When Li+Y co-substituted ZnO in the zinc blende structure (cation site fractions: Li 4.17%, Y 4.17%) (fully relaxed, single Zn44Li2Y2O48 SQS) is calculated with LDA (remark: not checked against measurements), the ΔE vs. wurtzite (B4) is 25.5 meV per formula unit.

We ran transition-state theory on rev-vdW-DF2//r²SCAN+rVV10 on the etch step PF3(g) → F (on 1 Al) + PF2 (on 1 O) (PF3 breaking its P-F bond) on bare a-Al2O3 (computational cell spanning 1.11 nm² in the surface plane) (remark: not checked against measurements; one patch of a glass that a learned potential made) and found that its log10(r/s⁻¹) for barrier crossing per vacant site from the gas at 1 Torr and 600 °C is 4.6, its log10 of the forward rate constant (s⁻¹) at 25 °C, starting from the adsorbed reactant is 11.5, its log10 of the forward rate constant (s⁻¹) at 250 °C, starting from the adsorbed reactant is 12.0 and its log10 of the forward rate constant (s⁻¹) at 600 °C, starting from the adsorbed reactant is 12.2.

When an O vacancy holding one H (charge 0; as H on metal; the missing O was bonded to 1 In and 2 Ga; nearest metals Ga at 1.8 Å, Ga at 2.0 Å, In at 2.4 Å, Zn at 3.3 Å and In at 3.6 Å) in amorphous 1:3:2 indium-gallium-zinc oxide is calculated with r²SCAN (remark: not checked against measurements; a learned potential made the glass; this form is never the stable one in HSE06), the overall ESR hyperfine broadening from In, Ga and H nuclei (standard deviation σ) is 661.0 mT, the overall ESR hyperfine broadening from In, Ga and H nuclei (standard deviation σ, single dominant nucleus excluded) is 14.3 mT and the spin-density participation ratio normalised to a cell of about 170 atoms is 0.027.

When the reaction Si-CH3 + H2S → Si-SH + CH4 of one molecule with one Si-CH3 bond in porous OSG (SiCOH) with CH3/Si = 2/3 (Si27C18O45H54 cell) (one site picked for a low-lying TS, d(Si–C) = 1.84 Å, attacked Si bound to 3 O + 1 C, leaving C to 3 H + 1 Si, ∠Si–C–X = 111°, 111°, 112°) is calculated with rev-vdW-DF2 on r²SCAN+rVV10 geometries (remark: barely checked against measurements; the glass is a bond-switching model; probably about 0.2 eV too low, to judge by coupled cluster on molecules), the energy of the activated complex relative to the free gas and the bare glass is 2.06 eV and the E_TS − E(lowest state of the molecule beside the bond) is 2.38 eV.

When the 12 Ga atoms in amorphous 2:1:3 indium-gallium-zinc oxide (quenched sample no. 5, free of defects) is calculated with r²SCAN with semicore states (remark: such values missed their lab check; a learned potential made the glass), the mean absolute ⁷¹Ga NQCC (C_Q) over all Ga nuclei is 18.2 MHz, the mean gallium-71 quadrupolar coupling magnitude C_Q for the 9 atoms with 4 oxygen nearest neighbours is 17.9 MHz and the mean gallium-71 quadrupolar coupling magnitude C_Q for the 3 atoms with 5 oxygen nearest neighbours is 19.0 MHz.

When near-interface V_N, Si3N4 on the polar faces of GaN (1.5 Å inside the a-Si3N4 layer, measured from interface 1 with the Ga-face (0001) of GaN) is calculated with r²SCAN (remark: one site in one model; a metastable level in HSE06; the defect moves or rebonds away from this site; the same calculation in HSE06 missed its lab check), the thermodynamic charge transition level ε(+1/0) referenced to the GaN valence band maximum is 1.91 eV and the thermodynamic charge transition level ε(0/-1) referenced to the GaN valence band maximum is 1.43 eV.

We ran r²SCAN on Be dissolved in cubic hafnium(III) nitride (HfN) (space group Fm-3m, No. 225) (chemical potentials bounded by the elemental phases or spontaneous vacancy formation, competing compounds not considered) (remark: not checked against measurements) and found that its activation energy for interstitial diffusion at equilibrium under Hf-rich conditions, referenced to the most stable site is 5.77 eV and its activation energy for interstitial diffusion at equilibrium under N-rich conditions, referenced to the most stable site is 5.81 eV.

We ran rev-vdW-DF2 with HSE06 band edges on a Cd atom occupying a Hf lattice site in ordered Hf0.5Zr0.5O2 (space group P-1, No. 2) (atomically ordered alloy, each species in equilibrium with its pure elemental phase) (remark: not checked against measurements) and found that its formation energy with the Fermi level at midgap is 7.98 eV and its equilibrium charge state for a mid-gap Fermi level is -2 e.

We ran HSE on the Cl-decorated V_O near the interface of HfO2/SiO2/Si(001) (a-SiO2 region, 0.1 Å from interface 1 (top face of Si(001) facing SiO2)) (remark: one site in one model; the passivant doesn't stay bonded at the defect; its rebonding leaves an atom further out short of a bond; this method missed its lab check) and found that its 29Si isotropic hyperfine interaction at the main spin-bearing atom, charge state 0 is -176.8 MHz.

When Au diffusion along the Rh(111)/Ti-terminated TiN(111) coincidence interface (16:13 lattice match, 13.9° rotation, strains of -0.4% and -0.4% in TiN) is calculated with GGA-PBEsol (remark: the same calculation in r2SCAN missed its lab check; an idealized interface; metastable, as the host can rebuild around the defect), the E_m(Au_Rh–V_Rh) along [-101] is 2.05 eV and the E_m(Au_Rh–V_Rh) along [1-21] is 2.05 eV.

We ran r²SCAN on HSE06 geometries on Cr on B's site in BN (space group F-43m) (charge 0, spin 3/2, about C2v symmetry, nucleus: B with 4 N at 1.53 to 1.59 Å, 2.55 Å from the atom with the most spin, mean of 4 alike) (remark: in a test radical the isotropic part was over 25% off the all-electron value) and found that its isotropic ¹¹B hyperfine coupling constant is 4.61 MHz and its b(¹¹B) (A∥ = a + 2b) is 1.47 MHz.

When an O atom (bonded to 1 In and 2 Ga; 3.71 Å from the defect) at interstitial H (charge -1; as H on metal; nearest metals Zn at 1.7 Å, In at 1.8 Å, In at 2.6 Å, In at 3.3 Å and Ga at 3.7 Å) in amorphous In-Ga-Zn oxide (In:Ga:Zn = 3:2:1) is calculated with LAK on r²SCAN geometries (remark: such values missed their lab check; a learned potential made the glass; usually not the lowest form at this charge), the electric quadrupole coupling constant C_Q of the O-17 nucleus is 4.20 MHz.

When the protonolysis reaction SnCl2(g) + CH3CH2OH(g) → Sn(CH3CH2O)Cl(g) + HCl(g) is calculated with collision-limit rate theory on r²SCAN-D4//ωB97X-D3(BJ) (remark: the same calculation in ωB97M-V missed its lab check on rates; no saddle was found, and the real rate may be far lower), the common logarithm of an upper bound on the second-order rate coefficient in cm³ molecule⁻¹ s⁻¹ at 100 °C in the infinite-pressure limit is -17.0, the common logarithm of an upper bound on the second-order rate coefficient in cm³ molecule⁻¹ s⁻¹ at 200 °C in the infinite-pressure limit is -15.6, the common logarithm of an upper bound on the second-order rate coefficient in cm³ molecule⁻¹ s⁻¹ at 300 °C in the infinite-pressure limit is -14.7 and the common logarithm of an upper bound on the second-order rate coefficient in cm³ molecule⁻¹ s⁻¹ at 400 °C in the infinite-pressure limit is -14.0.

We ran RPBE on the rearranged defect that replaces one Al with N in cubic OsAl (space group Pm-3m, No. 221) (remark: not checked against measurements; may not be converged with the cell's size; may depend on the cell's size; probably only metastable against splitting into two defects) and found that its formation energy relative to that of off-center N on Al's site is -0.05 eV.

We ran harmonic transition-state theory on rev-vdW-DF2 on *CH2CH → *CH2C + *H on Ni2Al3(10-11) (Al-terminated) (remark: this method missed its lab check on barriers) and found that its 200 °C forward rate constant, log10(k/s⁻¹) is 6.2, its 300 °C forward rate constant, log10(k/s⁻¹) is 7.4, its 400 °C forward rate constant, log10(k/s⁻¹) is 8.3 and its lg(k_rev/s⁻¹) at 300 °C, site-normalised, unit coverages is 4.1.

When an O atom (bonded to 1 In and 3 Zn; 3.13 Å from the defect) at interstitial H (charge -1; as a hydroxyl; nearest metals Zn at 2.5 Å, Zn at 2.6 Å, Zn at 2.6 Å, Zn at 2.6 Å and In at 2.7 Å) in amorphous 1:1:2 indium-gallium-zinc oxide is calculated with HSE06 on r²SCAN geometries (remark: such values missed their lab check; a learned potential made the glass; it may ionize in a larger cell; metals trap two of the electrons, and in HSE06 such forms are almost never as stable as charge +1; includes a lasting rearrangement of the glass), the electric quadrupole coupling constant C_Q of the O-17 nucleus is 2.69 MHz.

When a C atom (in C11H18OTi; bonded to 3 C and Ti; one of 5 alike) of the adsorbed product of the step O-H* + O-Ti(C5Me5)(OMe)2* → (O)2Ti(C5Me5)(OMe)* + MeOH (earlier: Ti(C5Me5)(OMe)3 binds at O-H and loses OMe as MeOH) on surface-hydroxylated anatase TiO2(001) (4.7 OH_t/nm²) (areal coverage of 0.78 per square nanometer) is calculated with r²SCAN ΔSCF on r²SCAN+rVV10 geometries (remark: its lab check passed, but had no case like this; the real surface's full reconstruction is left out; the product may have lower forms), the C 1s BE (vs. E_vac of the adsorbate-free surface, one-point calibration to experiment) is 289.86 eV.

When a Cl atom (bonded to In, and to Cu of the surface; one of 3 alike) of intact adsorbed InCl3 on adsorbate-free Cu(111) (areal coverage of 1.14 per square nanometer) is calculated with PBEsol ΔSCF on r²SCAN+rVV10 geometries (remark: not checked against measurements; at best metastable, as a reacted form is lower), the BE(Cl 2p3/2) + Φ(adsorbate-free surface) − BE(Cl 2p3/2, Cl bonded to In in InCl3 gas) is -3.19 eV.

When the second intermediate in the aqueous oxidation of the Si-H bond of SiH2(NH2)-H (a cluster model of hydrogen-rich nitride or polysilazane) by HO2⁻ (3 further explicit waters, etchant at 1 mol/L, multistep oxidation; at this point: adduct) is calculated with ωB97M-V/SMD//B3LYP-D4, the Wiberg bond order (WBO) of the silicon–hydrogen bond to the leaving group is 0.89, the IAO net charge q(Si) of the central atom is 0.98 e, the leaving H atom charge (IAO) is -0.20 e and the Wiberg bond order of the new Si–O bond is 0.58.

When the Co interstitial in wurtzite aluminium nitride (1 × 10^20 defects per cm^3, each with charge +1 and 2 unpaired electrons, no phonon scattering by free carriers) is calculated with HSE06 (partly with r²SCAN force constants) + T-matrix and Boltzmann transport (remark: the same calculation in r2SCAN missed its lab check on dopants that give free carriers; the defect's scattering is probably a little low; leaves out scattering by the defect's spin or reorientation), the in-plane (⊥ c) lattice thermal conductivity at 300 K is 160 W/m-K and the phonon thermal conductivity parallel to the c-axis at T = 300 K is 149 W/m-K.

We ran DD-PBE0 on HSE06 geometries on Al on Y's site next to Si on Y's site in cubic Y2O3 (space group Ia-3) (charge 0, spin 1/2, on the Y site with 6 O at a mean 2.28 Å and the Y site with 6 O at a mean 2.28 Å, about C1 symmetry) (remark: this charge is never the stable one) and found that its integrated spin density summed over all Al sites is 0.00 electrons, its integrated spin density summed over all O sites is 0.38 electrons, its integrated spin density summed over all Si sites is 0.01 electrons and its integrated spin density summed over all Y sites is 0.62 electrons.

We ran rev-vdW-DF2 on the band of the C-H stretch of CH2 bonded to C and N (mixed with the antisymmetric C-H stretch of CH2 bonded to two C; the highest in wavenumber of 3 such; one mode per cell) at the reacting site after the step O-H* + SiMe3(NC4H8) → O-SiMe2(NC4H8)* + CH4 on Q³ α-cristobalite SiO2(101) surface (4.9 SiOH nm⁻²) (cell covering 1.6 square nanometres) (remark: not checked against measurements; the product may have lower forms) and found that its integrated IR absorption intensity per cell, polarised along the surface normal is 1.4 km/mol.

We ran rev-vdW-DF2 on r²SCAN+rVV10 geometries on the reaction In-O + HCl → In-Cl + H-O of one molecule with one In-O bond in non-crystalline InGaZnO4 (averaged over 3 representative bonds) (remark: the same calculation in r2SCAN+rVV10 missed its lab check on reaction energies; a learned potential made the glass; the search is unsure in glasses with a metal; at some sites the attacked bond doesn't fully break) and found that its energy of reaction from the separated gas molecule and glass, negative when energetically favored is 1.15 eV.

We ran HSE on a Hf atom occupying a La lattice site paired with a Sr atom occupying a La lattice site in hexagonal lanthanum(III) oxide (most favourable atomic arrangement for each defect charge) (remark: not checked against measurements) and found that its relaxation volume in charge state 0 is 0.7 Å^3, its formation energy sensitivity to equibiaxial tensile strain in the (001) plane for the defect with charge 0, ∂E_form/∂ε is 106 meV/%, its lowest slope of formation energy vs. tensile strain among defect orientations, uniaxial stress along [100], charge 0 is 10 meV/% and its highest slope of formation energy vs. tensile strain among defect orientations, uniaxial stress along [100], charge 0 is 33 meV/%.

When an Al atom occupying a Hf lattice site paired with a W atom occupying a Hf lattice site in baddeleyite-type hafnium dioxide (charge -1, spin 1, about C1 symmetry, nucleus: Hf with 7 O at 2.02 to 2.32 Å, 3.35 Å from the atom with the most spin) is calculated with PBEsol on HSE06 geometries (remark: hardly checked against measurements for such a metal; the isotropic part lacks core polarization), the ¹⁷⁷Hf isotropic hyperfine parameter a_iso is 7.45 MHz and the dipolar ¹⁷⁷Hf hyperfine coupling constant T (A∥ = a_iso + 2T) is -0.17 MHz.

We ran rev-vdW-DF2 on an ordered monolayer of the silanetriol C11H24O3Si (O-H* + R-Si(OH)3 → O-Si(OH)2R* + H2O, R = undec-10-enyl) on 4H-SiC (0001) bearing a single OH on each uppermost Si atom (coverage 4.88 molecules nm⁻², 2 per surface cell) (remark: this kind of calculation missed its lab check; on the hexagonally stacked one of this polytype's two terraces; such changes were mostly too negative; the silanes aren't cross-linked; the uncoated slab has two close forms, which differ in work function) and found that its work function shift ΔΦ on coating (vacuum-level step, excluding band bending) is 0.24 eV.

When a free-standing (001) slab, 0.71 nm thick, of orthorhombic titanium disilicide (TiSi2) (space group Cmcm, No. 63) (thickness of 4 atomic planes) is calculated with r²SCAN, the electronic density of states at the Fermi energy, N(E_F) is 0.470 states/(eV atom).

We ran LAK on r²SCAN geometries on a Zn atom (bonded to 4 O; 3.56 Å from the defect) at interstitial H (charge +1; as a hydroxyl; nearest metals Zn at 2.2 Å, Ga at 2.5 Å, Zn at 2.5 Å, Zn at 2.9 Å and Ga at 3.0 Å) in a-Ga-Zn-O (cation ratio Ga:Zn = 1:2) (remark: such values missed their lab check; a learned potential made the glass; the sign means little, as η is near 1) and found that its ⁶⁷Zn quadrupole coupling constant (C_Q) is -19.7 MHz.

When an O vacancy holding one H (charge 0; as H on metal; the missing O was bonded to 1 In and 2 Zn; nearest metals Zn at 1.8 Å, Zn at 1.9 Å, In at 2.5 Å, Zn at 2.8 Å and In at 3.0 Å) in amorphous In-Ga-Zn oxide (In:Ga:Zn = 1:1:4) is calculated with r²SCAN (remark: not checked against measurements; a learned potential made the glass; this form is never the stable one in HSE06), the overall ESR hyperfine broadening from In, Ga and H nuclei (standard deviation σ) is 626.2 mT, the overall ESR hyperfine broadening from In, Ga and H nuclei (standard deviation σ, single dominant nucleus excluded) is 3.0 mT and the spin-density participation ratio normalised to a cell of about 160 atoms is 0.029.

When Ge-doped InAlP2 (P-4m2, 1.4×10²¹ cm⁻³, 12.5% of Al sites substituted) (ordered alloy phase, periodic dopants in the neutral charge state, undoped r2SCAN lattice vectors, spin-orbit effects omitted) is calculated with TASK on r²SCAN geometries (remark: not checked against measurements), the E_c(0.21 of Γ→Z) − E_CBM in the undoped host is 0.113 eV, the doping-induced change in the separation from the CB minimum of the conduction valley at 0.21 along Γ→Z is -0.076 eV, the separation of the R conduction valley above the conduction band edge in the pristine host is 0.117 eV and the change on doping in the energy of the conduction valley at R relative to the band edge is 0.021 eV.

When an O atom (bonded to 1 In and 3 Ga; 2.57 Å from the defect) at interstitial H (charge -1; as a hydroxyl; nearest metals Ga at 2.3 Å, Ga at 2.4 Å, Ga at 2.6 Å, Ga at 2.7 Å and Ga at 2.8 Å) in amorphous 1:4:1 indium-gallium-zinc oxide is calculated with r²SCAN (remark: such values missed their lab check; a learned potential made the glass; metals trap two of the electrons, and in HSE06 such forms are almost never as stable as charge +1; includes a lasting rearrangement of the glass), the electric quadrupole coupling constant C_Q of the O-17 nucleus is -3.64 MHz and the asymmetry parameter η of the electric field gradient tensor is 0.77.

We ran r²SCAN on an O atom (neighbours Ga at 1.84 Å (which has 4 O), Ga at 1.90 Å (4 O), Ga at 1.93 Å (4 O); 3.87 Å from the defect) at an O vacancy (charge +2; the missing O was bonded to 2 In and 1 Ga; nearest metals Ga at 2.2 Å, In at 2.5 Å, Ga at 2.5 Å, In at 2.9 Å and In at 3.5 Å) in a-In-Ga-O (cation ratio In:Ga = 1:2) (remark: such values missed their lab check; a learned potential made the glass) and found that its electric quadrupole coupling constant C_Q of the O-17 nucleus is 6.01 MHz and its asymmetry parameter η of the electric field gradient tensor is 0.25.